Task: estimate the PBE result for Ir7Zr4Ge6 (Im-3m).
Answer: mass per unit volume 12.77 g cm⁻³, decomposition energy (negative if stable) -43 meV per atom, energy of cohesion 6.56 eV per atom and electronic DOS g(EF) 0.22 per eV per atom

Task: estimate the PBEsol result for AgCs2F6 (Cmcm).
Answer: mass per unit volume 4.74 g cm⁻³

Task: estimate the r2SCAN+U result for barium monoferrite (BaFe2O4) (Ama2).
Answer: mass per unit volume 4.58 g cm⁻³
When BaFe2O4 (hexagonal, P63/mmc) is measured, the density is 4.78 g/cm³ (298 K, X-ray).

Task: estimate the r2SCAN result for OsLiF6 (R-3).
Answer: mass per unit volume 5.16 g cm⁻³, decomposition energy (negative if stable) -122 meV per atom and energy of cohesion 4.24 eV per atom

Task: estimate the PBE result for HfNiP (Pnma).
Answer: mass per unit volume 10.63 g cm⁻³, decomposition energy (negative if stable) -18 meV per atom, energy of cohesion 5.94 eV per atom and electronic DOS g(EF) 0.49 per eV per atom

Task: estimate the r2SCAN+rVV10 result for sodium cobalt oxide (NaCoO2) (Pna2_1).
Answer: mass per unit volume 3.63 g cm⁻³, decomposition energy (negative if stable) 187 meV per atom and energy of cohesion 4.40 eV per atom

Task: estimate the r2SCAN result for ScPtGe (Pnma).
Answer: mass per unit volume 9.97 g cm⁻³, decomposition energy (negative if stable) -90 meV per atom, energy of cohesion 5.68 eV per atom and electronic DOS g(EF) 0.37 per eV per atom

Task: estimate the r2SCAN result for MoSi2P4 (P63/mmc).
Answer: mass per unit volume 3.42 g cm⁻³, decomposition energy (negative if stable) -14 meV per atom and energy of cohesion 4.43 eV per atom

Q: What does r2SCAN give for Ni3Mg2Ag6O8 (P2/m)?
A: The mass per unit volume is 7.20 g cm⁻³, the decomposition energy (negative if stable) is 44 meV per atom, the energy of cohesion is 4.11 eV per atom and the electronic DOS g(EF) is 0.15 per eV per atom.

Task: estimate the r2SCAN result for NaSr2Cd6 (I41/amd).
Answer: mass per unit volume 6.04 g cm⁻³, decomposition energy (negative if stable) 20 meV per atom, energy of cohesion 1.51 eV per atom and electronic DOS g(EF) 0.47 per eV per atom

Task: estimate the r2SCAN+rVV10 result for CuLuYb2Se4 (Cmc2_1).
Answer: mass per unit volume 8.22 g cm⁻³, decomposition energy (negative if stable) 66 meV per atom, energy of cohesion 4.81 eV per atom and electronic DOS g(EF) 0.21 per eV per atom

Q: What does r2SCAN give for RuCs2H5 (Cm)?
A: The mass per unit volume is 4.01 g cm⁻³, the decomposition energy (negative if stable) is -89 meV per atom and the energy of cohesion is 2.66 eV per atom.

Q: What does PBE give for HfAlLaO5 (C2/c)?
A: The mass per unit volume is 6.34 g cm⁻³, the decomposition energy (negative if stable) is 24 meV per atom and the energy of cohesion is 7.04 eV per atom.

Task: estimate the r2SCAN result for Cu2PbO2 (C2/c).
Answer: mass per unit volume 8.09 g cm⁻³, decomposition energy (negative if stable) 9 meV per atom and energy of cohesion 4.05 eV per atom

Q: What does PBEsol give for Ni4As3P5 (R3)?
A: The mass per unit volume is 6.08 g cm⁻³ and the electronic DOS g(EF) is 0.18 per eV per atom.

Q: What does r2SCAN+rVV10 give for rock salt lanthanum phosphide (Fm-3m)?
A: The mass per unit volume is 5.09 g cm⁻³, the decomposition energy (negative if stable) is -237 meV per atom and the energy of cohesion is 5.71 eV per atom.
In the lab, it shows a density of 5.22 g/cm³ and a cohesive energy of 5.441 eV per atom (heats of formation).

Q: What does r2SCAN give for rubidium hexafluoroniobate (RbNbF6) (Fm-3m)?
A: The mass per unit volume is 2.31 g cm⁻³, the decomposition energy (negative if stable) is 28 meV per atom and the energy of cohesion is 4.92 eV per atom.

Q: What does r2SCAN give for pyrochlore Lu2Ge2O7 (Fd-3m)?
A: The mass per unit volume is 8.53 g cm⁻³, the decomposition energy (negative if stable) is -41 meV per atom and the energy of cohesion is 6.14 eV per atom.

Q: What does r2SCAN+U give for Fe3O5B ludwigite (Pbam)?
A: The mass per unit volume is 4.76 g cm⁻³.
In experiments on it, the density is 4.7 g/cm³ (paigeite).

Task: estimate the r2SCAN result for AuScSb (F-43m).
Answer: mass per unit volume 8.63 g cm⁻³, energy of cohesion 3.96 eV per atom and electronic DOS g(EF) 0.796 per eV per atom

Q: What does PBE give for Be3BN3 (P63cm)?
A: The mass per unit volume is 2.67 g cm⁻³, the decomposition energy (negative if stable) is 260 meV per atom and the energy of cohesion is 5.61 eV per atom.

Task: estimate the r2SCAN+U result for magnesium titanate (MgTiO3) (P-31c) (no spin).
Answer: mass per unit volume 3.83 g cm⁻³
In experiments on MgTiO3 (rhombohedral, R-3), the density is 3.84 g/cm³.

Task: estimate the r2SCAN+rVV10 result for Cr2Ca2Si2C (I4/mmm).
Answer: mass per unit volume 3.49 g cm⁻³, energy of cohesion 4.51 eV per atom and electronic DOS g(EF) 0.42 per eV per atom

Task: estimate the r2SCAN result for silver tricyanomethanide (AgC4N3) (Ima2).
Answer: mass per unit volume 2.63 g cm⁻³, decomposition energy (negative if stable) 506 meV per atom and energy of cohesion 5.46 eV per atom